Q: What does rev-vdW-DF2 give for atomic H adsorbed on Al/Ni-terminated NiAl(110) precovered with 3.0 Me-amd per nm² (1.64 nm² cell, Me-amd: N,N'-dimethylacetamidinate) (remark: this method missed its lab check on clean surfaces)?
A: The formation energy relative to H2(g) is -0.42 eV.

Task: estimate the r2SCAN result for interstitial H in amorphous In-Sc-O with an In/Sc atomic ratio of 5/1 (net charge -1, H bridging three In atoms at 1.86, 2.02 and 2.43 Å, minimum H–O separation 2.31 Å) (remark: a learned potential made the glass; this method's wavenumbers just missed their lab check).
Answer: highest-frequency H vibrational mode (harmonic) 1451 cm^-1 and Bader charge of H -0.48 e

Task: estimate the r2SCAN+rVV10 on rescaled r2SCAN geometries result for a B interstitial defect in Zr [P63/mmc] (minimum-energy position, 6 Zr around B, α-B (rhombohedral) as the B source) (remark: the same calculation in r2SCAN missed its lab check on heats of solution).
Answer: solution energy E_sol excluding zero-point energy -0.61 eV

Q: What does B2GP-PLYP-D3(BJ)//ωB97X-D3(BJ) give for the gas-phase dissociative electron attachment e⁻ + CoCp(C2Me2) → Co(C2Me2) + Cp⁻ (C2Me2: 2-butyne) (remark: not checked against measurements; a ground state's spin is unsure; spin-contaminated)?
A: The thermochemical onset at 0 K is 1.98 eV.

Task: estimate the ωB97M-V/SMD//B3LYP-D4 result for the third transition state in the aqueous cleavage of the Ti-N bond of Ti(OH)3-NHTi(OH)3 (a cluster model of the oxidised surface of a nitride of Ti) by H2O2 (keeping its O-O bond) (3 further explicit waters, etchant at 1 mol/L, a path on which the metal first binds the new group; at this point: H transfer).
Answer: Ti(central)–N(leaving) Wiberg index 0.38, IAO partial charge of the central Ti 1.46 e and leaving-nitrogen IAO charge -0.92 e

Task: estimate the HSE06 on r2SCAN geometries result for an In atom (bonded to 6 O; 3.75 Å from the defect) at an O vacancy (charge +2; the missing O was bonded to 3 In and 1 Zn; nearest metals In at 2.2 Å, In at 2.4 Å, In at 2.4 Å, Zn at 2.9 Å and Ga at 3.5 Å) in a-InGaZnO (In:Ga:Zn = 2:1:1) (remark: such values missed their lab check, which had only other elements; a learned potential made the glass; includes a lasting rearrangement of the glass).
Answer: ¹¹⁵In NMR quadrupolar coupling parameter C_Q 86 MHz

Q: What does harmonic transition-state theory on RPBE//rev-vdW-DF2 give for the decomposition of *HCOOH to *HCO and *OH on CO-modified Mo(321) (CO coverage 9.0 nm⁻²) (slab area 1.11 × 10⁻¹⁴ cm² per cell) (remark: the surface itself rearranges; the layer has a lower arrangement that the search missed; the barrier may be too high, as the path starts above the reactants' lowest state; the layer rearranges into a higher form than its reference, and a lower one may exist; the search may have missed a lower arrangement of the layer)?
A: The log10 of the forward rate constant in s⁻¹ at 200 °C is 9.6, the log10 of the forward rate constant in s⁻¹ at 300 °C is 10.1 and the log10 of the forward rate constant in s⁻¹ at 400 °C is 10.4.

Task: estimate the r2SCAN result for an O atom (bonded to 2 Ga and 2 Zn; 3.63 Å from the defect) at an O vacancy holding two H (charge +2; as one H on metal and a hydroxyl; the missing O was bonded to 1 Ga and 3 Zn; nearest metals Ga at 1.7 Å, Zn at 2.1 Å, Zn at 2.3 Å, Zn at 2.9 Å and Ga at 3.4 Å) in amorphous Ga-Zn-O with Ga:Zn = 1:2 (remark: such values missed their lab check; a learned potential made the glass).
Answer: ¹⁷O quadrupolar coupling constant C_Q -2.37 MHz and quadrupolar asymmetry parameter ηQ 0.81

Task: estimate the G0W0@ωB97X-D3(BJ)//ωB97X-D3(BJ) result for gaseous Bi(NMe2)2 (name: bis(dimethylamido)bismuth) (remark: not checked against measurements).
Answer: binding energy of occupied level 13, counted from the highest, with levels of like energy grouped 14.9 eV, binding energy of occupied level 14, counted from the highest, with levels of like energy grouped 15.2 eV, binding energy of occupied level 15, counted from the highest, with levels of like energy grouped 15.5 eV, binding energy of occupied level 16, counted from the highest, with levels of like energy grouped 17.6 eV, binding energy of occupied level 17, counted from the highest, with levels of like energy grouped 18.0 eV and binding energy of occupied level 18, counted from the highest, with levels of like energy grouped 19.6 eV

Task: estimate the ωB97M-V//ωB97X-D3(BJ) result for the gas-phase ligand exchange TaH3Cp2 + Al(CH3)3 → TaH3(CH3)Cp + Al(CH3)2Cp.
Answer: Eckart κ(T) for the highest transition state at T = 100 °C 1, Eckart κ(T) for the highest transition state at T = 200 °C 1, Eckart κ(T) for the highest transition state at T = 300 °C 1 and Eckart κ(T) for the highest transition state at T = 400 °C 1

Q: What does rev-vdW-DF2 give for atomic F on the Ni-terminated δ-Ni2Si(100) surface (axes b < a < c, the most weakly bound atom of an adsorbed layer of 5.7 F atoms/nm² (3 per cell), with the others left on the surface, most stable site)?
A: The perpendicular height of fluorine measured from the outermost atoms of the clean surface is 1.14 Å, the distance between F and the closest Si atom is 1.66 Å, the shortest distance from this fluorine atom to another fluorine atom of the layer is 3.66 Å and the Bader charge on F is -0.82 e.

Q: What does transition-state theory on r2SCAN on r2SCAN+rVV10 geometries give for one Kr atom in GeS2 in the amorphous state (remark: not checked against measurements; a learned potential made the glass; uncertain by an order of magnitude or more; a real film may be far more permeable; in some cells what the saddle joins is unconfirmed, or the barrier is only a lower bound for its path)?
A: The dilute-gas permeability at 25 °C (log10 of the value in mol/(m s Pa), median of 5 cells) is -30.4, the dilute-gas permeability at 200 °C (log10 of the value in mol/(m s Pa), median of 5 cells) is -24.4 and the dilute-gas permeability at 400 °C (log10 of the value in mol/(m s Pa), median of 5 cells) is -21.4.